rhombohedral As₃In₄P (R3m)
functional: DFT-r2SCAN
lattice constant a: 4.284 Å
lattice constant c: 41.97 Å
density: 5.340 g/cm³
mean distance to the nearest neighbour: 2.610 Å
shortest distance from P to its first shell of neighbours: 2.562 Å
longest distance from P to its first shell of neighbours: 2.599 Å

tetragonal FeMnNi₃Pt₃ (P4̄m2)
functional: DFT-PBE
lattice constant a: 3.748 Å
lattice constant c: 7.556 Å
density: 13.64 g/cm³
mean distance to the nearest neighbour: 2.602 Å
shortest distance from Mn to its first shell of neighbours: 2.650 Å
longest distance from Mn to its first shell of neighbours: 2.742 Å

HfSnGe2O8 (Cmm2), -1.2% biaxial strain in the (010) plane
functional: DFT-PBEsol
lattice constant a: 6.421 Å
lattice constant b: 6.562 Å
lattice constant c: 6.051 Å
density: 7.431 g/cm³
mean distance to the nearest neighbour: 1.915 Å
shortest distance from O to its first shell of neighbours: 1.875 Å

wurtzite AlN (P6₃mc), under 3 GPa pressure
functional: DFT-PBE
lattice constant a: 3.116 Å
lattice constant c: 4.990 Å
density: 3.245 g/cm³
mean distance to the nearest neighbour: 1.893 Å
mean distance from the Al site to its 4 nearest neighbours: 1.896 Å
experiment: AlN (P63mc) at ambient pressure: a = 3.11, c = 4.98 Å (bulk); AlN (point group 6mm, P63mc) at ambient pressure: density = 3.26 g/cm³

trigonal AsGa₃PSb (P3m1), biaxial ε∥ = +1.5%, (0001) plane
functional: DFT-PBEsol
lattice constant a: 4.118 Å
lattice constant c: 9.897 Å
density: 4.990 g/cm³
mean distance to the nearest neighbour: 2.443 Å
shortest distance from Ga to its first shell of neighbours: 2.364 Å
longest distance from Ga to its first shell of neighbours: 2.645 Å

As₂S₃, free-standing 2D crystal, +1% in-plane uniaxial strain perpendicular to the shortest lattice vector
functional: DFT-PBEsol
lattice constant a: 5.835 Å
lattice constant b: 8.602 Å
mean distance to the nearest neighbour: 2.269 Å
height between the outermost atoms: 2.543 Å
shortest distance from S to its first shell of neighbours: 2.266 Å
longest distance from S to its first shell of neighbours: 2.290 Å

orthorhombic CoGe₂NiTi₂ (Pmn2₁), biaxial ε∥ = +2.4%, (001) plane
functional: DFT-PBE
lattice constant a: 3.856 Å
lattice constant b: 6.405 Å
lattice constant c: 6.968 Å
density: 6.921 g/cm³
mean distance to the nearest neighbour: 2.470 Å
shortest distance from Co to its first shell of neighbours: 2.379 Å

CdZn3S4 (P3m1)
functional: DFT-PBE
lattice constant a: 3.920 Å
lattice constant c: 12.96 Å
density: 4.206 g/cm³
mean distance to the nearest neighbour: 2.378 Å
shortest distance from Zn to its first shell of neighbours: 2.349 Å
longest distance from Zn to its first shell of neighbours: 2.388 Å